Within PET-OMat-S (machine-learned potential), MgAu2SiS4 (I-42m) is found to have a volume per atom of 22 Å3/atom.